DFT results

Pt$_2$CuSi [P4/mmm]; sX-LDA; N(E) within ~0.2 eV of E$_F$: 0.218 states/eV per atom; average Fermi velocity: 9.556 10⁵ m/s
CoPtSi$_2$ [Pmn2$_1$]; PBEsol; N(E) within ~0.2 eV of E$_F$: 0.199 states/eV per atom; Hill shear modulus: 99.94 GPa; VRH Young's modulus: 257.6 GPa; VRH Poisson's ratio: 0.289; longitudinal sound velocity v$_l$ (polycrystalline): 5.868 km/s; polycrystalline transverse sound velocity: 3.197 km/s
HfCuGe [P6$_3$mc], at the lattice parameters of HfCuSn; PBEsol; N(E) within ~0.2 eV of E$_F$: 0.375 states/eV per atom
Sr$_2$Mg$_2$Ag$_2$Si$_3$Ge [C2]; rev-vdW-DF2; N(E) within ~0.2 eV of E$_F$: 0.233 states/eV per atom
Au$_2$ZrAl [P4/mmm], at the lattice parameters of Au$_2$AgAl; WC (remark: doubtful); N(E) within ~0.2 eV of E$_F$: 0.640 states/eV per atom; average Fermi velocity: 5.430 10⁵ m/s
CaPtPb$_2$O$_6$ [Cmmm], uniaxial strain ∥ [100]: +1.5%; r2SCAN (remark: doubtful: the average over energy may be far from the value at the Fermi level itself, and can even change the other way); N(E) within ~0.2 eV of E$_F$: 0.186 states/eV per atom
Ir3Li [P4/mmm]; r2SCAN (remark: doubtful); N(E) within ~0.2 eV of E$_F$: 0.651 states/eV per atom
MoRuCu [I4mm]; r2SCAN+SOC; N(E) within ~0.2 eV of E$_F$: 0.881 states/eV per atom; average Fermi velocity: 2.560 10⁵ m/s
Ti$_5$Rh$_4$Al [P4/mmm]; HSE06; N(E) within ~0.2 eV of E$_F$: 0.790 states/eV per atom
ZrTa$_2$Mo [P4/mmm]; r2SCAN; N(E) within ~0.2 eV of E$_F$: 1.177 states/eV per atom; average Fermi velocity: 3.930 10⁵ m/s; intraband plasma frequency ω$_p$ (isotropic average): 5.800 eV; bare in-plane plasma frequency ω$_p$,ab: 6.172 eV; free-carrier plasma energy in the c direction: 4.971 eV; product of resistivity and electron mean free path, averaged over directions: 7.249 10⁻¹⁶ Ω m²
CoBiSe [Pmn2$_1$], at the lattice parameters of CoBiTe; r2SCAN; N(E) within ~0.2 eV of E$_F$: 0.348 states/eV per atom
ZrCo$_2$As$_2$ [I4/mmm]; BLYP; N(E) within ~0.2 eV of E$_F$: 0.643 states/eV per atom; spin polarization near E$_F$: -6.65 %; maximum local spin moment: 0.624 μ_B
CaZn$_2$La [Fm$\bar{3}$m]; r2SCAN; N(E) within ~0.2 eV of E$_F$: 0.686 states/eV per atom; intraband plasma frequency ω$_p$ (isotropic average): 4.635 eV; product of resistivity and electron mean free path, averaged over directions: 12.97 10⁻¹⁶ Ω m²
InSn [Pm$\bar{3}$m]; HSE06 (remark: doubtful: the k-mesh, or the interpolation on it, may be too coarse); N(E) within ~0.2 eV of E$_F$: 0.432 states/eV per atom
In$_2$Ga$_2$AsBi$_3$ [Pmm2], at the lattice parameters of In$_2$Ga$_2$AsSb$_3$; N12; N(E) within ~0.2 eV of E$_F$: 0.094 states/eV per atom
Au$_4$AgIn [C2/m], +1.6% strain along [001], no Poisson relaxation; r2SCAN; N(E) within ~0.2 eV of E$_F$: 0.299 states/eV per atom; elastic strain energy: 2.259 meV atom⁻¹; uniaxial stress (tension positive): 2.359 GPa